Simulation summary

formula & space group & case & functional & remark & mean separation of the defect's carbon atom from 3 neighbouring oxygen atoms [Å] & total spin magnetic moment [μB] \\
\hline
hexagonal La2O3 & P-3m1 & C substitutional on La (CLa), q = +1, at 4-, 4- and 4-fold coordinated O sites, C1 symmetry & r²SCAN & the structure may be metastable in r2SCAN & 1.301 & 0 \\